DFT results

compound; space group; case; functional; remark; result
wurtzite AlN with 16.7% Ga and 16.7% Gd on the cation sublattice; -; 0 GPa, Al₃₂Ga₈Gd₈N₄₈ quasirandom supercell, single configuration; r2SCAN+rVV10; -; "mass density ρ 4.964 g/cm3; effective frequency of polar phonons polarised perpendicular to c 569 1/cm; effective frequency of polar phonons polarized along c 509 1/cm"
t-phase Hf₀.₅Zr₀.₅O₂ (space group P42/nmc) with 6.25 cation% Ge; -; in-plane lattice fixed to the polar phase's (001) plane at +1% biaxial strain, most stable orientation of this phase, one Hf₁₅Zr₁₅Ge₂O₆₄ special quasirandom structure; r2SCAN+rVV10; the tetragonal cell is distorted, and is tetragonal only on average; "mass density ρ 7.972 g/cm3; effective polar optical phonon frequency 239 1/cm"
vacancy-compensated La-doped Pca2₁ HfO₂, La on 6.25% of cation sites and vacancies on 1.56% of O sites; -; (111) film, 0% epitaxial strain, one Hf₃₀La₂O₆₃ SQS supercell; r2SCAN+rVV10; -; "mass density ρ 10.192 g/cm3; effective polar optical phonon frequency 296 1/cm"
HfO₂:(Si,Sn) in the polar Pca2₁ phase, on 3.12% and 3.12% of cation sites respectively; -; 0 GPa, Hf₃₀SiSnO₆₄ quasirandom supercell, single configuration; r2SCAN+rVV10; -; "mass density ρ 10.248 g/cm3; effective polar optical phonon frequency 297 1/cm"
tetragonal P42/nmc phase of HfO₂ with Y (3.12% of cation sites) and Sc (3.12% of cation sites), charge-balanced by vacancies on 1.56% of the O sublattice; -; 0 GPa, Hf₃₀YScO₆₃ quasirandom supercell, single configuration; r2SCAN+rVV10; the tetragonal cell is distorted, and is tetragonal only on average; "mass density ρ 10.154 g/cm3; effective polar optical phonon frequency 220 1/cm"
wurtzite Al₀.₇₅Sc₀.₂₅N alloyed with Ga at 33.3% of the cation sites; -; 0 GPa, Al₂₀Ga₁₆Sc₁₂N₄₈ quasirandom supercell, single configuration; r2SCAN+rVV10; -; "mass density ρ 4.287 g/cm3; effective frequency of polar phonons polarised perpendicular to c 587 1/cm; effective frequency of polar phonons polarized along c 505 1/cm"
solid Al(thf)Br3; -; molecular crystal, space group P21, an ordered model of a disordered crystal; rev-vdW-DF2; -; "ρ_calc 2.339 g/cm3; lattice parameter (unique axis) 10.723 Å; lowest optical phonon frequency at Γ 20 1/cm"
tetragonal (P42/nmc) Hf0.5Zr0.5O2 with Sr on 6.25% of the cation sites and compensating vacancies on 3.12% of the O sites; -; clamped to the polar phase's (111) plane at +2% biaxial strain, in its own lowest orientation, one quasi-random Hf15Zr15Sr2O62 cell; r2SCAN+rVV10; the tetragonal cell is distorted, and is tetragonal only on average; "mass density ρ 7.885 g/cm3; effective polar optical phonon frequency 245 1/cm"
tetragonal P42/nmc ZrO₂ with La substituting 12.5% of the cation sites and F substituting 6.25% of the anion sites; -; 0 GPa, Zr₂₈La₄O₆₀F₄ quasirandom supercell, single configuration; r2SCAN+rVV10; the tetragonal cell is distorted, and is tetragonal only on average; "mass density ρ 6.101 g/cm3; effective polar optical phonon frequency 234 1/cm"
vacancy-compensated Ga-doped Hf₀.₅Zr₀.₅O₂ (monoclinic, P21/c) with 18.8% Ga on cation sites and 4.69% vacancies on O sites; -; 0 GPa, Hf₁₃Zr₁₃Ga₆O₆₁ quasirandom supercell, single configuration; r2SCAN+rVV10; -; mass density ρ 7.485 g/cm3
baddeleyite-type (P21/c) ZrO₂ with Ge substituting 6.25% of the cations and uncompensated vacancies on 1.56% of the O sites; -; 0 GPa, Zr₃₀Ge₂O₆₃ quasirandom supercell, single configuration; r2SCAN+rVV10; -; "mass density ρ 5.764 g/cm3; effective polar optical phonon frequency 349 1/cm"
wurtzite GaN alloyed with In at 8.33% of the cation sites; -; (0001) film, +3% epitaxial strain, one Ga₄₄In₄N₄₈ SQS supercell; r2SCAN+rVV10; -; "mass density ρ 5.987 g/cm3; effective frequency of polar phonons polarised perpendicular to c 501 1/cm; effective frequency of polar phonons polarized along c 498 1/cm"
wurtzite AlN with 25% Mg and 12.5% Ta on the cation sublattice; -; 0 GPa, Al₃₀Mg₁₂Ta₆N₄₈ quasirandom supercell, single configuration; r2SCAN+rVV10; -; "mass density ρ 4.369 g/cm3; effective frequency of polar phonons polarised perpendicular to c 611 1/cm; effective frequency of polar phonons polarized along c 537 1/cm"
NiAl (nickel monoaluminide); Pm3̄m, cubic; randomly distributed C interstitials, defect-to-lattice-site ratio 11.8:100, DFT site search used to set the initial position; GGA-PBEsol; "the interstitials may not be on their most stable site; many interstitials left their starting site; the lattice partly rebuilt itself on relaxing; a cell changed shape, which a film might not allow; not fully relaxed"; "ρ_calc 5.73 g/cm3; (V − V_perfect)/V_perfect at equal number of lattice sites (uncertainty ≥ 0.5 pp) 9.6 %"
solid Al(C8H20N3)H2 (C8H20N3 has SMILES CN(C)CC[N-]CCN(C)C); -; molecular crystal, space group Pbcn, 4 formula units per primitive cell; rev-vdW-DF2; -; "ρ_calc 1.069 g/cm3; minimum cell length 9.218 Å; second-shortest cell length 10.899 Å; longest lattice parameter 11.584 Å"
ZrN (zirconium mononitride); Fm3̄m, cubic; randomly distributed substitutional C on N sites, concentration 12% on the nitrogen sublattice, 5.8 per 100 sites overall; GGA-PBEsol; -; "ρ_calc 7.31 g/cm3; (V − V_perfect)/V_perfect at equal number of lattice sites (uncertainty ≥ 0.5 pp) 1.0 %"
NiSi₂ (nickel disilicide); Fm3̄m, cubic; randomly distributed H interstitials, N_defects/N_sites = 5.8/100; GGA-PBEsol; -; "ρ_calc 4.85 g/cm3; (V − V_perfect)/V_perfect at equal number of lattice sites (uncertainty ≥ 0.5 pp) 0.5 %"
t-phase HfO₂ (space group P42/nmc) with 12.5 cation% Ti; -; in-plane lattice fixed to the polar phase's (111) plane at -2% biaxial strain, most stable orientation of this phase, one Hf₂₈Ti₄O₆₄ special quasirandom structure; r2SCAN+rVV10; "the tetragonal cell is distorted, and is tetragonal only on average; the atoms moved further after the cell was relaxed, which leaves some stress"; "mass density ρ 9.857 g/cm3; effective polar optical phonon frequency 233 1/cm"
t-phase HfO₂ (space group P42/nmc) with 6.25 cation% Si; -; in-plane lattice fixed to the polar phase's (001) plane at 0% biaxial strain, most stable orientation of this phase, one Hf₃₀Si₂O₆₄ special quasirandom structure; r2SCAN+rVV10; the tetragonal cell is distorted, and is tetragonal only on average; "mass density ρ 10.113 g/cm3; effective polar optical phonon frequency 258 1/cm"
vacancy-compensated Sr-doped Pca2₁ ZrO₂, Sr on 3.12% of cation sites and vacancies on 1.56% of O sites; -; (001) film, +2% epitaxial strain, one Zr₃₁SrO₆₃ SQS supercell; r2SCAN+rVV10; -; "mass density ρ 5.797 g/cm3; effective polar optical phonon frequency 279 1/cm"
vacancy-compensated Zn-doped Pca2₁ Hf₀.₅Zr₀.₅O₂, Zn on 9.38% of cation sites and vacancies on 4.69% of O sites; -; 0 GPa, Zr₁₅Hf₁₄Zn₃O₆₁ quasirandom supercell, single configuration; r2SCAN+rVV10; -; "mass density ρ 7.856 g/cm3; effective polar optical phonon frequency 284 1/cm"
RhSi (rhodium monosilicide); Pnma, orthorhombic; Rh lattice sites left vacant at random, concentration 6% on the rhodium sublattice, 3.0 per 100 sites overall; GGA-PBEsol; -; "ρ_calc 7.79 g/cm3; (V − V_perfect)/V_perfect at equal number of lattice sites (uncertainty ≥ 0.5 pp) -1.5 %"
solid Ga(dmap)2Cl; -; 2 formula units per primitive cell of the P1̄ molecular crystal; rev-vdW-DF2; -; "ρ_calc 1.461 g/cm3; lowest optical phonon frequency at Γ 32 1/cm"
solid Zn2(S2CNEt2)4; -; molecular crystal, space group P21/c, 2 formula units per primitive cell; rev-vdW-DF2; -; "ρ_calc 1.554 g/cm3; lattice parameter (unique axis) 10.660 Å; lowest optical phonon frequency at Γ 25 1/cm"